formula; symmetry; case; theory; result
CaLa2Zn3; P4/mmm; -; SevenNet-0 (machine-learned potential); "shear modulus (Hill average) 16.30 GPa; Young's modulus (Hill average) 43.39 GPa; elastic constant C11 61.23 GPa; elastic constant C12 35.15 GPa; elastic constant C13 32.52 GPa; elastic constant C33 61.57 GPa"
Ca4Zr3PbO12; Im-3m; -; r2SCAN; theoretical smallest direct gap 3.505 eV
α-strontium metasilicate; C2/c; biaxially strained by +2.4% in the (001) plane; r2SCAN; "energy relative to the unstrained cell 5.576 meV/atom; mean in-plane stress, positive in tension 2.429 GPa"
ZrSiN2O; Cc; -; HSE06; theoretical band gap 4.69 eV